{"compound": "C3H3BrN2O3", "space_group": "P21/m", "system": "+0.5% biaxial strain in the (001) plane", "method": "HISS", "calculated band gap [eV]": 4.71}
{"compound": "orthorhombic Au4AgSb", "space_group": "Cmmm", "method": "SG4", "formation energy from the elements [eV/atom]": 0.00}
{"compound": "orthorhombic Y2ErZn6Al6", "space_group": "Fmmm", "method": "PET-OMat-S (machine-learned potential)", "formation energy from the elements [eV/atom]": -0.40}
{"compound": "Na2H2Te", "space_group": "C2/c", "method": "DFT (r2SCAN)", "remark": "doubtful", "me* [m_0]": 0.34}
{"compound": "Cd3ZnSTeSe2", "space_group": "Amm2", "method": "DFT-LDA", "formation energy from the elements [eV/atom]": -0.49}
{"compound": "orthorhombic CIF3 (iodotrifluoromethane)", "space_group": "Cmc21", "system": "(010)-plane biaxial strain: +0.75%", "method": "HSE06+D3", "unit cell dimension a [Å]": 8.150, "length of lattice vector b [Å]": 10.77, "c-axis lattice parameter [Å]": 4.958, "ρ_calc [g/cm3]": 2.991, "⟨dNN⟩ [Å]": 1.495, "shortest C–neighbor distance in the first coordination shell [Å]": 1.334}
{"compound": "HfRuRhIn", "space_group": "P-43m", "system": "+3% biaxial strain in the (111) plane, other dimensions held", "method": "revTPSS", "calculated band gap [eV]": 0.00}
{"compound": "Ti2ReSe2Te4", "space_group": "P3m1", "method": "rVV10", "magnetization M [μ_B/atom]": 0.07}